Calculations on BaZr2F10 (C2/c) with r2SCAN yield a formation energy of -4.11 eV per atom.
Calculations on Ca4SeS3 (Pm-3m) with r2SCAN yield a formation energy of -2.41 eV per atom.
Calculations on hexagonal iron tin germanide (Fe3SnGe2) (P6/mmm) with r2SCAN yield a formation energy of 0.04 eV per atom.
Calculations on chalcopyrite ZnSiAs2 (I-42d) with HSE06+D3 yield a formation energy of -0.24 eV per atom. When it is measured, the formation enthalpy is -92.9 kJ/mol.